First-principles data

Mg4 S1 Se2 Te1 (P-4m2, #115)
functional: DFT-PBEsol
Voigt–Reuss–Hill shear modulus: 14.14 GPa
Hill Young's modulus E_H: 38.54 GPa
C11: 72.40 GPa
C12: 29.79 GPa
C13: 41.70 GPa

SrCa3Sb4N4 (Cm)
functional: PET-OMAD-S (machine-learned potential)
Voigt–Reuss–Hill shear modulus: 31.38 GPa
Hill Young's modulus E_H: 78.69 GPa
maximum zone-centre vibrational frequency of the computational cell: 642.4 cm-1
excess enthalpy over a mechanical mixture of P21/m CaSbN and P21/m SrSbN: 9.474 meV atom⁻¹
Poisson's ratio from the Hill-averaged bulk and shear moduli: 0.254
polycrystalline longitudinal elastic wave velocity v_l: 4.376 km/s